DFT results

A self-localized electron in pseudowollastonite-type BaGeO3 was studied in DFT-r2SCAN, where its self-trapping energy equals 0.33 eV, its level position below the CBM equals 2.53 eV and its strain energy of the distorted lattice equals 2.20 eV.
Within r2SCAN+rVV10, a self-trapped hole (STH) in triclinic BaSb2F12 (P-1) is found to have a self-trapping energy of 1.55 eV, a level position above the VBM of 4.25 eV and a strain energy of the distorted lattice of 2.70 eV.
Within DFT-r2SCAN, a self-trapped electron in Lu6WO12 (R-3) is found to have a self-trapping energy of 0.81 eV, a level position below the CBM of 1.71 eV and a strain energy of the distorted lattice of 0.90 eV.
A self-trapped hole (STH) in orthorhombic PtSiSb (Pbca) was studied in DFT-r2SCAN (remark: no self-trapped carrier was found), where its self-trapping energy equals 0.00 eV.
Within DFT-r2SCAN, a self-trapped hole (STH) in orthorhombic AgI3O8 (Pnc2) is found to have a self-trapping energy of 0.65 eV, a level position above the VBM of 1.34 eV and a strain energy of the distorted lattice of 0.69 eV.
Within r2SCAN+rVV10, a self-trapped electron in BaCaTe4 (P4/nbm) (remark: no self-trapped carrier was found) is found to have a self-trapping energy of 0.00 eV.
A self-trapped hole (STH) in tetragonal AgIn2AsS2 (I-4m2) was studied in r2SCAN+rVV10 (remark: no self-trapped carrier was found), where its self-trapping energy equals 0.00 eV.
Within DFT-r2SCAN, a self-trapped hole in AgCuHgGeS4 (I-4) (remark: no self-trapped carrier was found) is found to have a self-trapping energy of 0.00 eV.
A self-localized electron in monoclinic Ca3Ge2P4 (P2_1/c) was studied in DFT-r2SCAN (remark: no self-trapped carrier was found), where its self-trapping energy equals 0.00 eV.
Within DFT-r2SCAN, a self-trapped hole (STH) in kotoite (Mg3(BO3)2) is found to have a self-trapping energy of 0.85 eV, a level position above the VBM of 2.35 eV and a strain energy of the distorted lattice of 1.50 eV.
Within DFT-r2SCAN, a self-trapped hole in AgMgInF6 (P42nm) is found to have a self-trapping energy of 1.30 eV, a level position above the VBM of 2.70 eV, a strain energy of the distorted lattice of 1.40 eV and a hopping barrier of 0.46 eV.
Within r2SCAN+rVV10, a self-localized electron in monoclinic Ba5SnTe6 (C2/m) (remark: no self-trapped carrier was found) is found to have a self-trapping energy of 0.00 eV.
A self-trapped hole (STH) in tetragonal MgZrN2 (I4_1/amd) was studied in DFT-r2SCAN (remark: no self-trapped carrier was found), where its self-trapping energy equals 0.00 eV.
Within DFT-r2SCAN, a self-trapped hole (STH) in trigonal Hf2N2S (P-3m1) (remark: no self-trapped carrier was found) is found to have a self-trapping energy of 0.00 eV.
A self-localized electron in rhombohedral Sr3ZnPdO6 (R-3c) was studied in DFT-r2SCAN, where its self-trapping energy equals 0.93 eV, its level position below the CBM equals 1.92 eV and its strain energy of the distorted lattice equals 0.99 eV.
Within DFT-r2SCAN, a self-localized electron in trigonal Mg2ZnO3 (P-3m1) (remark: no self-trapped carrier was found) is found to have a self-trapping energy of 0.00 eV.
A self-trapped hole (STH) in monoclinic Ca5MgTe6 (C2/m) was studied in r2SCAN+rVV10 (remark: no self-trapped carrier was found), where its self-trapping energy equals 0.00 eV.
A self-localized electron in rock salt SrO was studied in DFT-r2SCAN (remark: no self-trapped carrier was found), where its self-trapping energy equals 0.00 eV.
A self-trapped hole (STH) in tetragonal ordered CdTe0.25Se0.25S0.5 (I-42m) was studied in r2SCAN+rVV10 (remark: no self-trapped carrier was found), where its self-trapping energy equals 0.00 eV.
A self-localized electron in monoclinic Rb2Hg2SnTe4 (C2/m) was studied in r2SCAN+rVV10 (remark: no self-trapped carrier was found), where its self-trapping energy equals 0.00 eV.
A self-localized electron in monoclinic NaY(PO4)F (C2/m) was studied in DFT-r2SCAN, where its self-trapping energy equals 0.38 eV, its level position below the CBM equals 1.49 eV and its strain energy of the distorted lattice equals 1.11 eV.
Within DFT-r2SCAN, a self-trapped hole in Ca2TiO4 (Pnma) is found to have a self-trapping energy of 0.49 eV, a level position above the VBM of 1.40 eV, a strain energy of the distorted lattice of 0.91 eV and a hopping barrier of 0.22 eV.
A self-localized electron in monoclinic Ca9CdO10 (C2/m) was studied in DFT-r2SCAN, where its self-trapping energy equals 0.52 eV, its level position below the CBM equals 1.74 eV and its strain energy of the distorted lattice equals 1.22 eV.
A self-localized electron in gamma-TeO2 (P2_12_12_1) was studied in DFT-r2SCAN, where its self-trapping energy equals 0.62 eV, its level position below the CBM equals 2.09 eV, its strain energy of the distorted lattice equals 1.47 eV and its hopping barrier equals 0.36 eV.